{"formula": "cubic MgInF3", "sg": "Pm-3m, no. 221", "xc": "HSE06 hybrid DFT", "valence-band DOS effective mass md* from HSE06 [m_e]": 3.03, "hole Fermi surface complexity factor (HSE06)": 3.3, "HSE06 hole effective mass along the lightest direction [m_e]": 1.38, "HSE06-calculated hole mass mh along the highest-mass direction [m_e]": 1.38, "assured HSE06 complexity factor for holes": 3.3, "assured hole density-of-states effective mass (HSE06) [m_e]": 3.03}
{"formula": "In0.8125Ga0.1875As–Al0.625Ga0.375As0.5625Sb0.4375 heterointerface grown on In0.375Ga0.625As(001)", "xc": "HSE06+SOC", "CBO (Al0.625Ga0.375As0.5625Sb0.4375 relative to In0.8125Ga0.1875As) [eV]": 1.07, "VBO (In0.8125Ga0.1875As relative to Al0.625Ga0.375As0.5625Sb0.4375) [eV]": -0.00625, "calculated band gap Eg of In0.8125Ga0.1875As [eV]": 0.438, "calculated band gap Eg of Al0.625Ga0.375As0.5625Sb0.4375 [eV]": 1.51}